First-principles data

formula & space group & system & theory & remark & result \\
\hline
amorphous In-Zn oxide (In:Zn = 2:1) & - & In atom (bonded to 6 O at 2.12 to 2.27 Å), defect-free, quenched sample 5 & DFT-r2SCAN & such values missed their lab check, which had only other elements; a learned potential made the glass & quadrupole coupling constant C_Q of ¹¹⁵In -147 MHz; EFG tensor asymmetry 0.83 \\
gas-phase dissociative electron attachment e⁻ + NbCl5(NHMe2) → NbCl4(NHMe2) + Cl⁻ & - & - & r²SCAN-D4//ωB97X-D3(BJ) & not checked against measurements & thermochemical threshold Eth(0 K) -0.44 eV \\
amorphous oxide of Ga and Zn in the atomic ratio 1:5 & - & O atom (neighbours Ga at 1.83 Å (which has 4 O), Zn at 1.96 Å (4 O), Zn at 1.99 Å (4 O), Zn at 2.44 Å (5 O)), quenched structure 7, no defects & HSE06 ΔSCF on r²SCAN geometries & not checked against measurements; a learned potential made the glass & ΔBE(O 1s) relative to the O mean in the defect-free film -0.05 eV \\
Rh(111) surface carrying 8.0 adsorbed nitrogen atoms per nm², with no termination before adsorption & - & in-plane supercell area: 0.75 nm2 & r²SCAN+rVV10 & from a provisional projection; r2SCAN+rVV10's magnetism here may be an artefact & mean N-Rh ICOHP (added N bonded to 3 Rh, in an hcp hollow) -4.91 eV; mean N-Rh bond order ICOBI (added N bonded to 3 Rh, in an hcp hollow) 0.74 \\
FE Hf0.5Zr0.5O2(111) (Pca2_1) between (111)-oriented iridium plates with no voltage across them & - & 6 cation planes thick, ordered alloy, fcc Ir strained to fit the film, abrupt single-domain model, polarization counted from cubic fluorite, with 1 O added for each outermost cation at its top interface, polarized away from the top interface & LDA on r²SCAN+rVV10 geometries & not checked against measurements; includes any change in the interface's reconstruction & uncorrected ΔEox (stoichiometric → oxidised interface, vs. O2 at 0 K) -1.36 eV per O added \\
amorphous SiO2 with 4.1 F per nm² & - & ligand transfer F* + AlCl3 → Cl* + AlFCl2, which hands Cl to a top Si atom (originally bonded to 3 O and 1 F), 1.45 nm² cell & transition-state theory on RPBE//r²SCAN+rVV10 & r2SCAN+rVV10 missed its lab check on barriers; a higher saddle may lie on the way; one patch of a glass that a learned potential made; the surface is metastable, as it has a lower form & base-10 logarithm of the forward rate per unoccupied site in s⁻¹, from the gas at 1 Torr, 150 °C -9.6; base-10 logarithm of the forward rate per unoccupied site in s⁻¹, from the gas at 1 Torr, 250 °C -7.6; base-10 logarithm of the forward rate per unoccupied site in s⁻¹, from the gas at 1 Torr, 350 °C -6.2 \\
gas-phase dissociation Hf(NMe2)3(OAc) → Hf(NMe2)3 + OAc & - & - & PBE0-D3(BJ)//ωB97X-D3(BJ) & not checked against measurements & bond cleavage energy at 0 K 5.61 eV \\
the aqueous half-reaction [GeCl(OH)3] + 2 e⁻ ⇌ [GeOCl(OH)]²⁻ + H2O & - & - & LC-ωPBE-D3(BJ)/SMD//B3LYP-D4 with no outer waters and a literature proton hydration energy & the same calculation in ωB97M-V/SMD missed its lab check; the method's mean absolute error on like measurements is 0.44 V & standard-state reduction potential referenced to SHE -1.23 V \\
β-Ga2O3 & C2/m & Al on Ga's site next to a vacancy of O, on the O site with 3 Ga neighbours at a mean 1.91 Å and the Ga site with 6 O neighbours at a mean 2.00 Å, net spin 0 μB at charge +2 and 1 μB at charge +1, in a metastable form at charge +2 & DD-r²SCAN & one charge is never the lowest (negative U); the pair isn't bound at some charges; one vibration describes it poorly; the host also self-traps holes; such values missed their lab check & emission FWHM at 0 K for hole capture in charge state +1 0.50 eV \\
clean (101) surface of anatase TiO2 & - & band of the Ti-O stretch of O bonded to Hf and two Ti (mixed with the symmetric Hf-O stretch of O bonded to Hf and two Ti; one mode per cell) at the reacting site after the step HfCl4 → HfCl3* + Cl*, slab model with a cell area of 1.2 nm² & DFT-PBEsol & not checked against measurements; the product may have lower forms; rough, from few k-points & infrared intensity per cell, sum of the two in-plane polarizations 64 km/mol \\
indium phosphide & - & K(In), 1E20 defects/cm3 of charge -2, K relaxes away from the ideal site, phonon scattering by carriers not included & PBEsol (partly with r²SCAN force constants) + T-matrix and Boltzmann transport & the same calculation in r2SCAN missed its lab check on dopants that give free carriers; the defect's scattering is probably a little low & κ_lat at 300 K with the defect modeled as a pure force-constant perturbation 12.8 W/(m K) \\
alpha-alumina & - & Ni(i), charge +2, spin 1, about S6 symmetry, nucleus: Al with 6 O at 1.83 to 2.03 Å, 3.69 Å from the atom with the most spin, mean of 6 alike & r²SCAN on HSE06 geometries & - & ²⁷Al quadrupolar coupling constant 2.62 MHz; N↑ − N↓ in the atom's Voronoi cell 0.002 electrons \\
zirconium carbide & Fm-3m & Zn diffusion via vacancies, Zr-site substitutional–vacancy pair, vacancy also on the Zr site & optB86b-vdW on r²SCAN geometries & not checked against measurements & solute–vacancy binding energy (positive = attractive) 3.07 eV \\
β-Si3N4(0001) with 6.0 NH2 and 6.0 NH per nm² & - & reaction N-H* + Ni(acac)2 → N-Ni(acac)* + Hacac (first ligand exchange), 1.50 nm² cell & r²SCAN+rVV10 & this method missed its lab check on barriers; a spin crossing wasn't calculated & forward reaction barrier from the adsorbed state 1.85 eV; transition-state energy relative to the separated reactants 0.57 eV; Ea,rev (from adsorbed products) 0.42 eV \\
gaseous SnI3 & - & name: tin triiodide & G0W0@ωB97X-D3(BJ)//ωB97X-D3(BJ) & not checked against measurements & binding energy of occupied level 1, counted from the highest, with levels of like energy grouped 8.5 eV; binding energy of occupied level 2, counted from the highest, with levels of like energy grouped 9.8 eV; binding energy of occupied level 3, counted from the highest, with levels of like energy grouped 10.0 eV; binding energy of occupied level 4, counted from the highest, with levels of like energy grouped 10.4 eV; binding energy of occupied level 5, counted from the highest, with levels of like energy grouped 10.7 eV; binding energy of occupied level 6, counted from the highest, with levels of like energy grouped 11.1 eV \\
Ir(111) with a quarter monolayer of O adsorbed at fcc hollows in a (2×2) pattern & - & F atom (bonded to Ta; F-Ta 1.85 Å; one of 2 alike) of intact adsorbed TaF5, adsorption density 0.98 nm⁻² & r²SCAN+rVV10 & a bond of the surface opens & vertical distance above the highest heavy atom of the adsorbate-free surface 3.1 Å \\
Al4Sb3As & P-43m & interstitial C, an ordered alloy & DD-RSH-CAM & the guest may have taken a host atom's site & nearest-neighbour distance dNN of C (neighbour: Al), charge +2 2.03 Å \\
V_N–2H complex near the Al2SiO5/GaN(0001) interface & - & 1.5 Å from the Al2SiO5/Ga-face GaN(0001) interface (interface 1), on the GaN side & HISS & one site in one model; the passivant doesn't stay bonded at the defect; the defect moves or rebonds away from this site; includes a wider rearrangement of the stack; an unsure charge correction; the same calculation in HSE06 missed its lab check & defect transition level (+5/+3) above EV of GaN 1.89 eV \\
Ta5N6 & P63/mcm & Ge on Ta's site, the lowest of the inequivalent sites & RPBE on r²SCAN geometries & not checked against measurements & dissolution energy of Ge with elemental bulk Ge and Ta as reference states 3.44 eV \\
amorphous oxide of Ga and Zn in the atomic ratio 1:2 & - & O atom (bonded to 2 Ga and 1 Zn; 2.82 Å from the defect) at an O vacancy (charge 0; the missing O was bonded to 1 Ga and 3 Zn; nearest metals Ga at 1.4 Å, Zn at 1.6 Å, Zn at 2.2 Å, Zn at 2.3 Å and Zn at 3.2 Å) & HSE06 on r²SCAN geometries & such values missed their lab check; a learned potential made the glass & ¹⁷O quadrupole coupling constant (C_Q) 4.79 MHz \\
the reaction HCHO* → HCO* + H* on Ru(0001) precovered with 2.9 PF3 per nm² & - & 1.02 nm² cell & harmonic transition-state theory on rev-vdW-DF2 & this method missed its lab check on clean surfaces' barriers; any barrier to entering the layer is left out & log10 of the unblocked reaction probability per gas-surface encounter at 300 °C (no blocking by the layer) 0.0 \\
protolysis of Rh(C4H6)Cp with HBr in the gas phase, yielding Rh(CH2CHCHCH2)Br + CpH & - & - & ωB97X-D3(BJ) & - & S(TS) − S(separated reactants) at 298 K and 1 bar on the singlet spin surface -150.7 J/(mol K); ZPE contribution to ΔH‡ relative to the separated reactants on the singlet surface 5.6 kJ mol⁻¹ \\
Mg_4 on clean GaAs(110) & - & non-reacted adsorption configuration & HSE06+D3(BJ)//r²SCAN+rVV10 & the same calculation in r2SCAN+rVV10 missed its lab check; a larger cell may hold a lower, longer shape; the heaped form may be barely stable, or a saddle; the flat form isn't level & total energy difference, heaped or upright configuration minus flat-lying configuration 1.59 eV \\
AlOs & Pm-3m & isolated [100] wire in vacuum, 0.96 nm in diameter,, Al8Os8 per period, 16 atoms in total & RPBE on rescaled r²SCAN geometries & this method missed its lab check on elements' work functions; partly reconstructed from the ideal cut & WF 4.10 eV \\
amorphous oxide of In and Zn in the atomic ratio 5:1 & - & In atom (bonded to 6 O at 2.12 to 2.32 Å), quenched structure 4, no defects & HSE06 on r²SCAN geometries & such values missed their lab check, which had only other elements; a learned potential made the glass & quadrupole coupling constant C_Q of ¹¹⁵In 201 MHz \\
surface reaction CoH(PF3)4(a) → Co(PF3)4(a) + H(a) on the Si termination of CoSi2(111) in the presence of 6.1 preadsorbed Si atoms per nm² & - & periodic surface cell of 1.49 square nanometres & harmonic transition-state theory on r²SCAN+rVV10//rev-vdW-DF2 & the same calculation in rev-vdW-DF2 missed its lab check on clean surfaces' barriers; the surface itself rearranges; the barrier may be too low, as DFT didn't follow the whole path & base-10 logarithm of the per-site reverse rate constant in s⁻¹ at 300 °C and unit coverages -4.5 \\
bare Mo(110) & - & surface Mo atom (bonded to 10 Mo, and to 2 C and Co of the adsorbate; 0.1 Å below the adsorbate-free surface's top heavy atom; one of 2 alike) beside intact adsorbed dicobalt hexacarbonyl tert-butylacetylene, coverage 0.65 per nm² & r²SCAN ΔSCF on r²SCAN+rVV10 geometries & its lab check passed, but had no case like this; partly dissociated, with a bond stretched by over 18% & Mo 3d5/2 binding energy (referenced to the Fermi level, calibrated to one measured line) 227.38 eV; XPS chemical shift of Mo 3d5/2 from the substrate component -0.51 eV; Mo 3d5/2 initial-state shift vs. the substrate line -0.50 eV; ΔBE_final(Mo 3d5/2) vs. substrate peak -0.01 eV \\
reaction RuCl2(CO)3* → RuCl2(CO)2* + CO* on Ru/Si-terminated CsCl-type RuSi(110) precovered with 4.1 I per nm² & - & periodic surface cell of 0.97 square nanometres & optB88-vdW//rev-vdW-DF2 & the same calculation in rev-vdW-DF2 missed its lab check on clean surfaces' barriers & transition-state energy relative to the adsorbed reactant 1.58 eV; transition-state energy referenced to the vapor-phase reactant -0.37 eV \\
reaction PtCl2(CO)2* → PtCl2(CO)* + CO* on Si-terminated PtSi(011) (axes b < a < c) precovered with 17.7 Pt per nm² & - & periodic surface cell of 1.58 square nanometres & RPBE//rev-vdW-DF2 & the surface itself rearranges; the clean surface's value is doubtful & transition-state energy relative to that on the clean surface, both referenced to the gas phase -0.88 eV \\
amorphous In-Ga-Zn-O (In:Ga:Zn = 3:2:1) & - & Ga atom (neighbours O at 1.81, 1.82 and 1.85 Å; nearest metal Zn at 2.99 Å; 1.72 Å from the defect) at an O vacancy with one H 3.3 Å away (charge 0; as H on metal; the missing O was bonded to 1 Ga and 3 Zn; the metals nearest to the vacant site are Ga at 1.7 Å, In at 1.9 Å, Zn at 2.2 Å, Ga at 3.3 Å and In at 3.8 Å) & DFT-r2SCAN & a learned potential made the glass; this form is never the stable one in HSE06 & s contribution to the local spin moment in the PAW sphere 0.042 electrons; α minus β p-electron population in the atom's PAW sphere 0.066 electrons; d contribution to the atomic spin moment inside the PAW sphere 0.011 electrons \\
reaction 3/2 [RhCl(CO)2]2(g) + 11/2 SiH4(g) → Rh3Si4(s) + 3/2 SiCl2(g) + 6 CO(g) + 11 H2(g) & - & - & rev-vdW-DF2 & this method missed its lab check, putting depositions too far uphill & ΔEel for the reaction -0.96 eV \\
amorphous InGaZn4O7 capped with amorphous HfO2 & - & Zn atom (bonded to 4 O at 1.95 to 2.06 Å; 2.6 Å from the defect's centre; 1.8 Å into the amorphous InGaZn4O7 from the interface) at an O vacancy (charge +2; 0.6 Å into the amorphous InGaZn4O7 from the interface) in a stack & HSE06 ΔSCF & atoms' shifts narrowly missed their lab check; one small model of the interface; includes a wider rearrangement of the stack & Zn 2p chemical shift relative to the same atom in the absence of the defect 0.31 eV \\